SiO2, film, in (001) orientation,, ~9 Å thick by HSE06@PBE → conduction band minimum below the vacuum level 3.9 eV
ordered Mg0.5Zn0.5O (11-20) (R-3m), 9.1 Å thick layer by LDA → conduction band minimum below the vacuum level 4.3 eV
HfO2 (100) (P42/nmc), 5.4 Å thick layer by r2SCAN → conduction band minimum below the vacuum level 1.8 eV; vs experiment: HfO2 (phase not stated): electron affinity = 2.5 eV
4H-SnS2 (P63mc), sheet, 3 layers by HSE06@PBE → conduction band minimum below the vacuum level 5.1 eV; vs experiment: SnS2 (P-3m1): electron affinity = 4.2 eV
GeSe, substitutional carbon on the germanium site in a sheet, biaxially strained in plane by +0.75%, doped at 1 in 16 by LDA → conduction band minimum below the vacuum level 4.4 eV
AlInO3 (11-20) (R3c), 10.3 Å thick layer by optB88-vdW → conduction band minimum below the vacuum level 5.0 eV
GaAl2P3, (010) film, about 12 Å thick ({110} on the underlying cubic axes) by RPBE+D3 → conduction band minimum below the vacuum level 4.3 eV
beta-Si3N4 (0001), 7.3 Å thick layer by WC → conduction band minimum below the vacuum level 3.9 eV; vs experiment: Si3N4 (amorphous): electron affinity = 2.1 eV
MoSSe (P3m1), atomically thin sheet, 3-layer slab by LDA (remark: doubtful) → conduction band minimum below the vacuum level 4.1 eV
CaCl2-type CaBr2 (Pnnm), (001) surface, 4.3 Å film by optB86b-vdW → conduction band minimum below the vacuum level 2.7 eV
chalcopyrite CuGaSe2 (I-42d), (110) surface, 10.0 Å film by r²SCAN+D3(BJ) → conduction band minimum below the vacuum level 4.2 eV; vs experiment: CuGaSe2 (I-42d): electron affinity = 4 eV
wurtzite InP (10-10) (P63mc), 7.3 Å thick layer by HSE06@PBE → conduction band minimum below the vacuum level 3.8 eV; vs experiment: InP (cubic, F-43m): electron affinity = 4.4 eV